Simulation summary

Compound & System & Method & Remark & RA_doped − RA_clean [fΩ m²] & Area-specific resistance [fΩ m²] & Mean electron reflectivity [%] & Landauer G/A [×10¹⁵ S/m²] \\
\hline
N-doped Σ7 (321)[-111] symmetric tilt grain boundary of bcc W & interstitial, 1.06 solute atoms/nm² & LAK + Landauer transport & the same calculation in r2SCAN missed its lab check on pure metals' clean boundaries; may not be converged & 0.090 & 1.46 & 51.5 & 0.3522 \\
cobalt at the symmetric [-111] tilt boundary Σ7 (321) of fcc iridium & Ir-site substitution, solute areal density 3.62 nm⁻² & LDA + Landauer transport & the same calculation in r2SCAN missed its lab check on pure metals' clean boundaries; what a magnetic solute adds depends strongly on the functional; may not be converged & 0.061 & 0.775 & 61.1 & 0.7882 \\